## MoF₆ on hydroxylated m-HfO₂(1̄11) (2.3 terminal OH, 2.3 bridging OH, 2.3 H₂O per nm²), coverage 0.76 per nm², intact
r2SCAN+rVV10 results
remark: a bond of the surface opens
shortest bond length between an F atom of the adsorbate and an Hf atom of the surface: 2.09 angstrom
shortest bond length between an Mo atom of the adsorbate and an O atom of the surface: 1.92 angstrom
shortest H···F hydrogen-bond distance (surface O-H donor): 1.79 angstrom
largest-magnitude change in Mo-F bond length on adsorption (signed): 0.320 angstrom